HSE06 on r2SCAN geometries run on amorphous InGaZnO4 generated with a cooling rate of 270 K/ps, O atom (bonded to 3 In and 1 Ga; 3.78 Å from the defect) at interstitial H (charge +1; as a hydroxyl; nearest metals Ga at 2.3 Å, Zn at 2.5 Å, Zn at 2.7 Å, In at 2.8 Å and In at 3.5 Å) (remark: such values missed their lab check; a learned potential made the glass; includes a lasting rearrangement of the glass) finished: ¹⁷O quadrupole coupling C_Q (eQV_zz/h) = 2.67 MHz